{"formula": "interstitial C atom close to the interface between SiO₂ and 4H-SiC(11-20)", "case": "6.4 Å into the 4H-SiC from interface 1, bonded to 1 C + 2 Si at charge +2, bonded to 1 C + 3 Si at charge -2", "xc": "TASK", "remark": "one site in one model; the same calculation in HSE06 missed its lab check", "E_t − E_v (+2/+1), 4H-SiC [eV]": 0.81, "E_t − E_v (+1/0), 4H-SiC [eV]": 1.33, "E_t − E_v (0/-1), 4H-SiC [eV]": 2.11, "E_t − E_v (-1/-2), 4H-SiC [eV]": 2.44}